First-principles data

CeCu6O8Br [Fm-3m, #225] by DFT-HSE06 => theoretical energy gap 0.00 eV
Nb3Se4 [P63/m, #176] by DFT-r2SCAN => reflectivity for light of wavelength 450 nm 35 %, reflectivity for light of wavelength 550 nm 46 %, reflectivity for light of wavelength 633 nm 40 %, reflectivity for light of wavelength 650 nm 40 %
LaNi5Ga2 [Immm, #71] by DFT-r2SCAN => ΔE_f -0.30 eV atom⁻¹
MgPdPt14 [P4/mmm, #123] by DFT-r2SCAN => ΔE_f -0.17 eV atom⁻¹
TiTeS [C2/m, #12] by r2SCAN+rVV10 => electronic density of states N(E_F) with SO coupling 0.28 per eV per atom
CsAmCdPo3 [Cmcm, #63] by r2SCAN+rVV10 => average net Bader charge per Cs atom 0.76 e, average net Bader charge per Am atom 1.40 e, average net Bader charge per Cd atom 0.37 e, average net Bader charge per Po atom -0.84 e
BaPd4SbAs2 [P4/mmm, #123] by DFT-r2SCAN => theoretical E_gap with SO coupling 0.00 eV
Zr4CuSb7 [P4bm] by DFT-r2SCAN => electronic density of states N(E_F) with SO coupling 0.42 per eV per atom
HfZrRh [Cmcm, #63] by DFT-r2SCAN => elastic constant C11 234 GPa, elastic constant C12 115 GPa, elastic constant C13 110 GPa, elastic constant C22 198 GPa, elastic constant C23 112 GPa, elastic constant C33 235 GPa
Ti6IrIn [Pm-3, #200] by DFT-r2SCAN => shear modulus 34.5 GPa, Young's modulus 95.6 GPa, Poisson ratio 0.38, ρ_calc 7.39 g/cm³, bulk modulus −V(∂P/∂V) 138 GPa, universal elastic anisotropy (A_U) 1.1
MgFe4B4 [P42/n] by DFT-r2SCAN => ΔE_f -0.15 eV atom⁻¹
CsYbSe2 [P63/mmc, #194] by r2SCAN+rVV10 => DOS at the Fermi level 0.74 per eV per atom
LaNiAu [P21/c, #14] by DFT-r2SCAN => imaginary part of the dielectric constant due to interband transitions at 3 eV 13, imaginary part of the dielectric constant due to interband transitions at 5 eV 6.4
NaTl4Br5 [Immm] by r2SCAN+rVV10 => thallium 6s occupation number per atom 1.9, band center ε_6s − E_VBM of occupied Tl states -3.92 eV, thallium 6p occupation number per atom 0.8, bromine 4p occupation number per atom 5.4, band center ε_4p − E_VBM of occupied Br states -2.07 eV
Ti2AuIn [Pmmn, #59] by DFT-r2SCAN => maximum spin moment within an atomic sphere 1.11 μB, altermagnetic stabilisation energy, min E_other − min E_AM -58 meV per magnetic atom
Y2Pd5Ga [I4mm, #107] by DFT-r2SCAN => imaginary part of the dielectric constant due to interband transitions at 3 eV 12, imaginary part of the dielectric constant due to interband transitions at 5 eV 7.7
Pa2BeSi3 [Pmm2, #25] by DFT-r2SCAN => ΔE_f -0.52 eV atom⁻¹
C10H16BrCuN4Se2 [C2/c, #15] by r2SCAN+rVV10 => carbon 2p occupation number per atom 2.8, band center ε_2p − E_VBM of occupied C states -6.44 eV, selenium 4p occupation number per atom 4.4, band center ε_4p − E_VBM of occupied Se states -2.39 eV, bromine 4p occupation number per atom 5.7, band center ε_4p − E_VBM of occupied Br states -2.14 eV
Y6CrGe2S14 [P1, #1] by DFT-r2SCAN => conduction-band effective mass at 25° from the a axis 4.9 m0, effective electron mass at 8° to the [110] direction 7.3 m0, effective mass of electrons at an angle of 5° to the normal of the ab plane 32 m0
MgCdSn2P4 [I-4, #82], 119Sn Mössbauer spectrum by r2SCAN+rVV10 => mean IS (vs. CaSnO3 or SnO2) 1.58 mm/s
ZrIrSn [F-43m, #216] by DFT-r2SCAN => partial DOS of Zr 4d states at E_F per eV and Zr atom 2.18, partial DOS of Ir 5d states at E_F per eV and Ir atom 0.91, partial DOS of Sn 5s states at E_F per eV and Sn atom 0.020, partial DOS of Sn 5p states at E_F per eV and Sn atom 1.37
CsGaGeSe3 [Cmcm, #63] by r2SCAN+rVV10 => ΔE_f -0.79 eV atom⁻¹
monoclinic barium bismuthate [C2/m, #12] by DFT-r2SCAN => band-gap shift per unit pressure 2.0 meV/GPa, theoretical volumetric deformation potential of the energy gap -0.24 eV, theoretical logarithmic volume derivative of the minimum direct bandgap -1.31 eV, bulk modulus −V(∂P/∂V) 118 GPa [observed: bulk modulus 157 GPa (high-pressure X-ray diffraction)]
ZnV3O8 [P21/m] by r2SCAN+U => magnetic transition temperature (MFA) 31 K, paramagnetic Curie temperature θ_p 31 K, total magnon bandwidth W_mag 28 meV